Formula; Symmetry; Functional; ΔEf [eV/atom]
Ba1 Cd1 Sr2 Te4; Cmmm; DFT-r2SCAN; -1.6
Al1 Ir1 Mn1 Pt1; F-43m; MS0; -0.8